First-principles data

[LDA] AgGaO2 [P4/mmm]: lowest q = 0 optical phonon frequency ν_opt (minus sign if imaginary) = -246.7 cm^-1
[PBEsol] Ba2TiPbO6 [#38], -1.5% [100] uniaxial strain: longest Ti bond length in the first coordination shell = 1.899 Å, ⟨ε⊥⟩ = 0.597 %
[GW (G₀W₀@PBE)] RbCuTiN2 [#115]: calculated band gap = 0.94 eV
[PBE] FeCo2NiB4 [#6], under an applied pressure of 4 GPa: longest Fe bond length in the first coordination shell = 2.143 Å, ΔV/V0 = -1.443 %
[r2SCAN+rVV10] FeNbAs2Cl2 [#187], (0001)-plane biaxial strain: +1%: average DOS within approximately ±0.2 eV of the Fermi level = 0.580 states/eV per atom, spin polarization around the Fermi energy = -19.66 %, highest spin moment of any atom = 2.213 μB
[r²SCAN] fluorite-type SiO2: total energy with respect to the C2221 structure = 1345 meV/atom
[PBEsol] SrLiSn [P63/mmc]: atomic volume = 27.4 Å³/atom
[LAK] AlN [Fm-3m], -4.5% biaxial strain in the (110) plane: lowest q = 0 optical phonon frequency ν_opt (minus sign if imaginary) = 519.6 cm^-1
[HSE06@PBE] SiWO5 [#6]: calculated lowest direct bandgap = 4.335 eV
[Tersoff (force field)] Si3C [#160], -3% [0001] uniaxial strain: lowest q = 0 optical phonon frequency ν_opt (minus sign if imaginary) = 225.8 cm^-1
[revPBE] SnIn [#12], keeping the AgIn lattice (remark: doubtful): ⟨vF⟩ = 14.12 10⁵ m/s
[optB88-vdW] Li2W2O7 [#2], (001)-plane biaxial strain: +2%: electron effective mass = 3.65 mₑ